DFT results

| Compound | Space group | System | Theory | Remark | Result |
|---|---|---|---|---|---|
| RaMnSbF | P4/nmm | - | PBEsol | not the ground state | magnetic moment per atom 0.95 Bohr magnetons per atom |
| Ge₂OSc₄ | #139 | substitutional bismuth impurity at the germanium site, substituted fraction x = 1/10 | HSE06 | - | DOS within ~0.4 eV of E_F 0.595 states/eV per atom |
| Hf₄N₅ | #87 | neutral missing nitrogen atom (5-fold site), supercell size: 36 atoms, chemical potential limit: N-rich | r²SCAN+SOC | doubtful: it includes the strain energy of another functional's geometry | E_f 3.96 eV |
| La2CoNiO6 | R-3 | - | HSE06 | doubtful | calculated largest eigenvalue gap in the neighborhood of the Fermi level 2.221 eV |
| WMoSe2Te2 | C2/m | sheet, 2 layers | r²SCAN+D3(BJ) | - | ionization energy 4.30 eV |
| orthorhombic PtSi | - | substitutional rhenium impurity at the platinum site, substituted fraction x = 1/16 | PBEsol | - | substitution energy 0.69 eV |
| N₂YZr | #123 | - | TPSS | - | DOS within ~0.4 eV of E_F 0.237 states/eV per atom |
| Ba₂Bi₂In₃ | #12 | - | HSE12s | - | calculated band gap 0.00 eV |
| Al₃CrO₈Zn₂ | #166 | neutral chromium on the zinc site, 28-atom supercell | HSE06 | - | total magnetization of the cell 10 μ_B; max. atomic spin moment m_s 3.608 μ_B |
| Ta2Nb3Ru | Cmmm | (010) surface, 20.4 Å film | BEEF-vdW | doubtful: it includes the strain energy of another functional's geometry | surface energy σ 2.44 J/m^2 |
| MnNb₄Ta₃ (110) surface | #123 | t_film = 9.1 Å | HSE06 | doubtful: the cells may be in different spin or electronic states, so their differences needn't come from the stated change | WF 4.70 eV |
| PtS₂Sc₆ | #189 | - | PBEsol | - | formation energy from the elements -1.08 eV/atom |
| Ta4GaAlC2 | P-6m2 | - | r2SCAN | - | unit cell dimension a 3.088 Å; unit cell dimension c 13.77 Å; volumetric mass density 12.34 g cm⁻³; mean nearest-neighbor separation 2.339 Å; minimum distance between any two atoms 2.176 Å |
| AuCo₂Cu₃Sn₆ (112̄0) surface | #149 | t_film = 7.0 Å | HSE06 | doubtful: it includes the strain energy of another functional's geometry | surface energy σ 0.97 J/m^2 |
| Cd3Zn2S5 | Imm2 | - | HSE06 | - | calculated band gap 2.41 eV |
| CuHfNS (112̄0) surface | #166 | t_film = 3.6 Å | PET-OMat-S (machine-learned potential) | - | surface energy σ 0.94 J/m^2 |